First-principles data

clean Si(100)-p(2×2) with buckled dimers, surface Si atom (bonded to 3 Si, and to Cl of the adsorbate; 0.3 Å below the adsorbate-free surface's top heavy atom; one of 3 alike) beside reacted InCl3 (split into In (on Si) and 3 × Cl (on Si)), coverage 0.85 per nm² by PBEsol ΔSCF on r2SCAN+rVV10 geometries (remark: its lab check passed, but had no case like this; other products may be lower) -> Si 2p3/2 XPS binding energy referred to the vacuum level of the surface before adsorption and calibrated to a single measured peak 105.18 eV, Si 2p3/2 BE shift from the substrate signal 0.84 eV
amorphous SiO<sub>2</sub> after drying, with 1.4 free OH/nm² and exposed, strained Si centers, surface Si atom (bonded to 3 O, and to O of the adsorbate; 1.3 Å below the adsorbate-free surface's top heavy atom) beside reacted SiPh(OMe)3 (split into C8H11O2Si (on O) and CH3O (on Si)), coverage 0.69 per nm² by HSE06 ΔSCF on r2SCAN+rVV10 geometries (remark: its lab check passed, but had no case like this; one small patch, and a learned potential made the glass; the surface is metastable, as it has a lower form; other products may be lower) -> Si 2p3/2 XPS binding energy referred to the vacuum level of the surface before adsorption and calibrated to a single measured peak 108.46 eV, Si 2p3/2 BE shift from the substrate signal -0.39 eV